formula; space group; system; theory; change in total magnetization [μ_B]
Ba2YMoO6; P-1; neutral Ba monovacancy, Ba-rich; r2SCAN+U; 0.0
MgNi4O8; R-3m; neutral Mg vacancy, Mg-rich; r2SCAN+U; 0.0